Co<sub>2</sub>HfSi<sub>2</sub> (I4/mmm) by PET-OMAD-S (machine-learned potential) => G<sub>VRH</sub> 103.2 GPa, E<sub>VRH</sub> 262.0 GPa, largest normal-mode wavenumber at the simulation cell's Brillouin-zone center 527.6 cm⁻¹, Poisson's ratio (Hill) 0.269, v<sub>L</sub> (polycrystal) 6.015 km/s, S-wave velocity of the polycrystalline material 3.383 km/s